Simulation summary

Calculations on a surface Ta atom (bonded to 5 N, and to O of the adsorbate; 0.1 Å below the adsorbate-free surface's top heavy atom; Ta-N 1.96 to 2.35 Å, Ta-adsorbate O 1.94 Å) beside reacted O3 (split into 3 × O (on Ta)) on clean cubic TaN(100) in a distorted geometry (adsorbed at an areal density of 0.65/nm²) with RPBE ΔSCF on r2SCAN+rVV10 geometries (remark: its lab check passed, but had no case like this; the thin slab distorts; the surface is metastable, as it has a lower form; the slab is probably too thin, so it may be 0.4 eV off; other products may be lower) yield a Ta 4f7/2 core-level shift with respect to the substrate line of 0.40 eV.
With HSE06 on r2SCAN geometries, we obtain for a Zn atom (bonded to 4 O; 2.28 Å from the defect) at an O vacancy holding two H (charge +2; as one H on metal and a hydroxyl; the missing O was bonded to 1 In and 3 Zn; nearest metals Zn at 1.8 Å, In at 2.0 Å, Zn at 2.4 Å, Zn at 2.4 Å and In at 3.6 Å) in amorphous mixed oxide of indium, gallium and zinc in the atomic proportions 5:1:6 (remark: such values missed their lab check; a learned potential made the glass; includes a lasting rearrangement of the glass) a ⁶⁷Zn C_Q of 26.0 MHz.